## Ag2S3SeSiSr (P1)
r2SCAN results
formation enthalpy: -1.0 eV per atom

## trirutile NiO6Ta2
r2SCAN results
formation enthalpy: -2.7 eV per atom

## Ba3GeS2O3 (R3m)
HSE06 results
remark: doubtful: it includes the strain energy of another functional's geometry
formation enthalpy: -2.2 eV per atom

## Se4Sn2TaTe2 (C2/m)
HSE06 results
remark: doubtful: it includes the strain energy of another functional's geometry
formation enthalpy: -0.4 eV per atom

## HfO5Sc2 (C2/c)
r2SCAN results
formation enthalpy: -3.8 eV per atom

## AsCaLi (P4/nmm)
WC results
formation enthalpy: -0.8 eV per atom

## Pt5SiSn (P4/mmm)
HSE06 results
formation enthalpy: -0.7 eV per atom

## Se8Si2TaY (I-4m2)
HSE06 results
remark: doubtful: it includes the strain energy of another functional's geometry
formation enthalpy: -0.7 eV per atom

## ZnSe (Fm-3m)
RPA@r2SCAN results
formation enthalpy: -0.6 eV per atom
lab value: ZnSe (F-43m): formation enthalpy = -163 kJ/mol (298 K)

## NbVO5 (P21/m)
r2SCAN+D3(BJ) results
formation enthalpy: -2.6 eV per atom

## CaGe2MgPt (I-4m2)
PET-OMat-S (machine-learned potential) results
formation enthalpy: -0.6 eV per atom

## HfN3Zr2 (Immm)
SOGGA results
formation enthalpy: -2.0 eV per atom

## Hf2S6Sn (P-3m1)
LDA results
remark: doubtful: it includes the strain energy of another functional's geometry
formation enthalpy: -1.3 eV per atom

## Ag2CdSSe3Sn (Pm)
HSE06 results
formation enthalpy: -0.4 eV per atom

## O8Se3Te (C2)
r2SCAN+D3(BJ)-ATM results
remark: doubtful: it includes the strain energy of another functional's geometry
formation enthalpy: -0.8 eV per atom

## GeNi6Si2 (P-62m)
HSE06 results
remark: doubtful: it relaxed to a cell whose proportions differ from the given one's by over 8%
formation enthalpy: -0.5 eV per atom

## AgCuNb (P63/mmc)
BLYP results
remark: doubtful: it includes the strain energy of another functional's geometry
formation enthalpy: 0.2 eV per atom

## C4Si3Zr (P-4m2)
PET-MAD-S 1.6 (machine-learned potential) results
formation enthalpy: -0.2 eV per atom

## Au2La3Ni2 (C2/m)
PET-OMat-S (machine-learned potential) results
formation enthalpy: -0.6 eV per atom

## Ba2In2O5 (I-42m)
RPA@r2SCAN results
formation enthalpy: -2.3 eV per atom

## Bi2InO4Sc3 (Amm2)
LDA results
formation enthalpy: -2.4 eV per atom

## As2Ca2GePd4Si (Amm2)
RPA@r2SCAN results
formation enthalpy: -0.8 eV per atom

## NbMoNi4Si6 (Pm)
MS-B86bl results
formation enthalpy: -0.3 eV per atom

## Al2Ca2O5 (Ima2)
PBEsol results
formation enthalpy: -3.1 eV per atom
lab value: Al2Ca2O5 (amorphous): formation enthalpy = -695 kcal/mol (298 K, glass)

## Cu2ZnSiSeSTe2 (Cm)
PBEsol results
formation enthalpy: -0.3 eV per atom

## BiKNa2 (Fm-3m)
PET-OMat-S (machine-learned potential) results
formation enthalpy: -0.4 eV per atom

## SrGa3Al (I4mm)
HSE06 results
remark: doubtful: it includes the strain energy of another functional's geometry
formation enthalpy: -0.4 eV per atom

## HfS4Ti (C2/c)
SOGGA results
remark: doubtful: it includes the strain energy of another functional's geometry
formation enthalpy: -1.4 eV per atom

## In5PSb4 (R3m)
LDA results
formation enthalpy: -0.1 eV per atom

## Be4HgS2Te3 (R3m)
MACE-MPA-0 (machine-learned potential) results
remark: doubtful: it relaxed to a cell whose proportions differ from the given one's by over 8%
formation enthalpy: -0.4 eV per atom

## AgAuY2 (Fm-3m)
r2SCAN results
remark: doubtful: it includes the strain energy of another functional's geometry
formation enthalpy: -0.7 eV per atom

## CrIr5 (Cmmm)
LDA results
remark: doubtful: it includes the strain energy of another functional's geometry
formation enthalpy: -0.1 eV per atom